{"formula": "thermal ALD of Cu on Cu(111) from [Cu(Me-amd)]2, then HCOOH", "case": "doses: 10 Pa for 2 s then 100 Pa for 10 s, with 5 s purges, Me-amd: N,N'-dimethylacetamidinate", "xc": "a mean-field microkinetic model on rev-vdW-DF2 (worse than guessing on published processes)", "remark": "this model missed its lab check; the precursor already loosens a ligand as it lands; the model has no sink for the precursor's carbon, so any that stays limits growth; self-limited growth", "net GPC (Cu, 100 °C) [atoms/nm²]": 3.2}